{"formula": "gas-phase reaction MoH2Cp2 + Si(OH)3(Si(OH)3) → MoH(Si(OH)3)Cp2 + SiH(OH)3", "case": "second reactant: a molecular model of an oxygen vacancy, which is an Si-Si bond; surface modeled: silica", "xc": "PW6B95-D3(BJ)//ωB97X-D3(BJ)", "remark": "not checked against measurements", "reaction enthalpy at 298 K [kJ/mol]": -60.0}
{"formula": "GaN (gallium(III) nitride)", "case": "indium–iron defect pair (In_Ga–Fe_Ga), net spin moment: 5 μB for charge 0, 4 μB for charge -1, metastable defect configuration for charge -1", "xc": "DD-r2SCAN", "remark": "such values missed their lab check", "emission width at 0 K (hole capture at charge -1) [eV]": 0.46}
{"formula": "alpha-aluminum oxide", "case": "vacancy–hafnium defect pair (V_Al–Hf_Al), charge -1, spin 1/2, about C1 symmetry, nucleus: O with 4 Al at 1.86 to 2.02 Å, 2.5 Å from the atom with the most spin", "xc": "DFT-HSE06", "principal ¹⁷O hyperfine value (smallest in size) [MHz]": 2.05, "principal ¹⁷O hyperfine value (middle in size) [MHz]": 2.15, "principal ¹⁷O hyperfine value (largest in size) [MHz]": -52.0, "core-polarization part of the isotropic ¹⁷O hyperfine coupling [MHz]": 14.8}
{"formula": "parallel CdI2-type ZnI2 bilayer, AbC AbC stacking (sites lettered from the bottom, anions in capitals)", "case": "stacking order: bottom → top, anions: uppercase", "xc": "optB86b-vdW", "remark": "not checked against measurements", "theoretical band gap [eV]": 1.85}